Simulation summary

1. orthorhombic ordered Sn₁.₅Ge₀.₅C (Cmc2₁): PET-MAD-S 1.6 (machine-learned potential) lowest q = 0 optical phonon frequency ν_opt (minus sign if imaginary) 59.39 cm⁻¹
2. Ag3Cu2NiSn2 (Amm2), -2.25% biaxial strain in the (010) plane: RPBE density of states N(E) averaged over approximately EF ± 0.2 eV 0.400 states/eV per atom
3. Sc5AlN6 (C2/m): r2SCAN meta-GGA V/N 11.0 Å3/atom
4. Pd2GeSi (P4/mmm): PET-OMat-S (machine-learned potential) V/N 15.4 Å3/atom